Task: estimate the HSE result for Ba$_2$CaGaO (No. 123) (remark: doubtful: the cell and its end members may not have kept one structure).
Answer: ΔH$_{mix}$ relative to Ca$_3$GaO (Pm$\bar{3}$m) and Ba$_3$GaO (Pm$\bar{3}$m) 9.902 meV/atom